DFT results

When the (001) surface of HfMoGe [Pnma] (16.5 Å film) is calculated with DFT-r2SCAN, the calculated energy gap is 0.00 eV.